Within r²SCAN ΔSCF on r²SCAN+rVV10 geometries, an O atom (in H3O2Si; bonded to O and Si) of the adsorbed product of the step O-SiH3* + H2O2 → O-SiH2(OOH)* + H2 (earlier: SiH3(NiPr2) binds at O-H and loses NiPr2 as HNiPr2) on α-cristobalite SiO2(101) with 4.9 single silanols per nm² (coverage 0.61 per nm²) (remark: not checked against measurements; the product may have lower forms) is found to have an initial-state contribution to the O 1s core-level shift relative to O bonded to H and O in gaseous H₂O₂ of 0.05 eV.
Within r²SCAN ΔSCF on r²SCAN+rVV10 geometries, a surface O atom (bonded to 4 La; 0.9 Å below the adsorbate-free surface's top heavy atom; one of 3 alike) beside reacted hexafluorobutadiene (split into 3 × F (on La) and C4F3 (on La and O)) on clean (0001) surface of hexagonal La₂O₃ (adsorption density 0.83 nm⁻²) (remark: its lab check passed, but had no case like this; the substrate's O line converged slowly; other products may be lower) is found to have an initial-state contribution to the substrate-referenced oxygen 1s binding-energy shift of -0.11 eV.